First-principles data

crystal & case & functional & remark & stable charge state q for any EF in the a-InGa3Zn2O8 gap [e] \\
\hline
oxygen vacancy with incorporated hydrogen near the interface between amorphous HfO2 and the amorphous InGa3Zn2O8 beneath it & 1.0 Å into the amorphous HfO2 from interface 1 & HISS & one site in one model; shallow levels aren't counted; the passivant doesn't stay bonded at the defect; includes a wider rearrangement of the stack & 3 \\
H_i near the a-Al2O3/a-InGa3Zn2O8 interface & 0.1 Å into the amorphous InGa3Zn2O8 from interface 2, bonded to 1 O at charge +1, bonded to 1 Ga + 1 In at charge -1 & TASK & one site in one model; shallow levels aren't counted; includes a wider rearrangement of the stack & 1 \\